Computed values

[r2SCAN+rVV10] SrHf4S8 (space group C2/m, #12): ε_1 at 633 nm = 4.6, imaginary part of the relative permittivity at 633 nm = 0.22